CsCl-type VRu, antimony on the vanadium site, sublattice concentration 1/16
functional: GGA-PBEsol
density of states within about 0.4 eV of the Fermi level: 1.427 states/eV per atom
spin polarisation near the Fermi level: 23.94 %
net spin moment of the cell: 8.143 μB
largest spin moment on one atom: 0.644 μB

copper (Cu) (space group R-3m), (0001) surface plane, 12.4 Å thick film
functional: HSE
remark: doubtful: the k-mesh, or the interpolation on it, may be too coarse
work function: 4.6 eV
expt.: Cu (fcc, Fm-3m): work function 4.65 eV (polycrystal, photoelectric)

ScAuOSe (space group P2$_{1}$), neutral oxygen vacancy defect (site 1 of 2), pure-element reservoirs, 32-atom supercell
functional: GGA-PBEsol
formation energy: 5.7 eV

SnGe (space group Pmma)
functional: r²SCAN
lattice constant a: 4.312 Å
lattice constant b: 4.337 Å
lattice constant c: 6.172 Å
density: 5.505 g/cm³
mean distance to the nearest neighbour: 2.599 Å
shortest distance between two atoms other than H: 2.544 Å